DFT results

Formula & Space group & System & Method & Remark & Result \\
\hline
Hf$_{3}$Ta$_{2}$S$_{3}$Se$_{7}$ & P3m1 & - & HSE06+D3(BJ) & - & mean density of states in a window of roughly ±0.4 eV centred on E$_{F}$ 0.263 states/eV per atom \\
Co$_{4}$Pd$_{3}$Ni$_{3}$ & P3m1 & In at the Pd position (In$_\text{Pd}$) (site 1 of 3), 16.7% In & DFT (PBEsol) & - & cell parameter a 2.615 Å; cell parameter along the c axis 20.49 Å; average of the 12 shortest interatomic distances from the doping site 2.666 Å; atomic volume change ΔΩ/Ω$_{0}$ 2.229 % \\
Sc2W2C3 & P-1 & - & DFT (r2SCAN) & - & cell parameter a 3.183 Å; lattice constant b 5.454 Å; cell parameter along the c axis 5.709 Å \\
AgAl & P2$_{1}$/m & neutral interstitial Ne (Ne$_\text{i}$), 32-atom cell, Ag-rich & MACE-MPA-0 (machine-learned potential) & - & E$_{f}$ 0.17 eV \\
ordered Ga$_{0.75}$Al$_{0.25}$As$_{0.75}$Sb$_{0.25}$ (11$\bar{2}$0) surface & R3m & 4.1 Å film & hybrid DFT (HSE06) & - & computed band gap E$_{g}$ 2.20 eV \\
ordered SrMg$_{1.5}$Cd$_{0.5}$SbBi & Cm & - & hybrid DFT (HSE06) & - & computed band gap E$_{g}$ 1.21 eV \\
MoPt$_{2}$Si$_{3}$ & Pmc2$_{1}$ & - & HSE12s & - & mean density of states in a window of roughly ±0.4 eV centred on E$_{F}$ 0.157 states/eV per atom \\
ScAlO$_{3}$ perovskite & - & Hf at the Al position (Hf$_\text{Al}$), 1 in 8 & MACE-MPA-0 (machine-learned potential) & - & substitution energy E$_{sub}$ -0.91 eV \\
YSc$_{2}$Te$_{4}$ (001) surface & C2/m & 12.8 Å film & HSE03 & doubtful: it includes the strain energy of another functional's geometry & specific surface energy 0.89 J m-2 \\
KGeH$_{3}$ & P2$_{1}$/m & - & DFT (PBEsol) & - & reciprocal of the direction-averaged inverse hole effective mass 1.433 mₑ; Hill-averaged shear modulus G$_{H}$ 8.33 GPa; Young's modulus (Voigt–Reuss–Hill average) 20.71 GPa; ν$_{H}$ 0.243; longitudinal acoustic velocity (polycrystalline average) 3.205 km/s \\
W6PdIr & Pm-3 & - & hybrid DFT (HSE06) & - & E$_{f}$ 0.15 eV atom⁻¹ \\
BaFeCoP$_{2}$ & I$\bar{4}$m2 & neutral Fe vacancy (V$_\text{Fe}$), 25-atom cell, from the pure elements & vdW-DF2 & - & E$_{f}$ 1.05 eV \\